Within GFN1-xTB (tight binding), Zr3TiSe8 (Cmmm) is found to have a volume per atom of 24.4 A^3/atom.

CIN (P4/nmm) was studied in HSE06+D3, where its electron effective mass m* equals 1.21 m0.

Within r2SCAN meta-GGA, RbCdCl2Br (P4/mmm) (+1% uniaxial strain along [001]) is found to have a volume per atom of 30.2 A^3/atom.

CaZrO3 (Amm2) (cell parameters taken from PbZrO3) was studied in DFT (PBEsol), where its median optical transition energy equals 7.425 eV.

L10-ordered FeAu was studied in DFT (PBEsol) (remark: doubtful), where its ⟨v_F⟩ equals 3.269 10⁵ m/s.

Within TPSS, TlFeSe2 (C2/m) (under uniaxial strain of -3% in the [010] direction) (remark: not the ground state; doubtful) is found to have a D(E) averaged from about 0.2 eV below to about 0.2 eV above E_F of 0.731 states/eV per atom.

Within MACE-MPA-0 (machine-learned potential), SrCd4Ge3 (P4/mmm) is found to have a C44 of 13.00 GPa, a ν (Hill average) of 0.362, a polycrystalline P-wave velocity of 3.076 km/s, a v_t (polycrystal) of 1.430 km/s and a Θ_D (elastic) of 165.6 K.

CsLiTlBi (R3m) was studied in MACE-MPA-0 (machine-learned potential), where its formation enthalpy equals -0.34 eV per atom.

Within MACE-MPA-0 (machine-learned potential), ZnSc2SnO6 (R3) is found to have a frequency of the lowest Γ-point optical mode (negative values denote imaginary frequencies) of 91.20 cm-1.

LiGa3 (Cmmm) (on the lattice of ZnGa3) was studied in AM05, where its theoretical E_g equals 0.00 eV.

Within r2SCAN meta-GGA, Cu2CdSiSe2Te2 (Fmm2) ((100)-plane biaxial strain: -2.25%) is found to have a theoretical smallest direct gap of 0.502 eV.

Ag2CuPS4 (Aem2) was studied in r2SCAN meta-GGA, where its volume per atom equals 19.9 A^3/atom.

NiPt3 (P4/mmm) was studied in DFT (PBEsol) (remark: not the ground state), where its density ρ equals 19.22 g/cm3, its average nearest-neighbor distance equals 2.620 angstrom, its unit cell dimension a equals 2.733 angstrom, its unit cell dimension c equals 7.449 angstrom and its ⟨d⟩ from the Ni site to its 12 NNs equals 2.632 angstrom.

Ag2SnBiTe4 (Imma) (Imma-type order, 62% pairs of dissimilar atoms) was studied in r²SCAN-L, where its D(E) averaged from about 0.4 eV below to about 0.4 eV above E_F equals 0.413 states/eV per atom.

Mg4Hf4Cu3AgIn4 (P-43m) was studied in PET-MAD-S 1.6 (machine-learned potential), where its frequency of the lowest Γ-point optical mode (negative values denote imaginary frequencies) equals 45.89 cm-1.

cinnabar (HgS) (P3_221) (at 1.5 GPa) was studied in rev-vdW-DF2, where its hole conductivity effective mass (directional harmonic mean) equals 1.188 m0.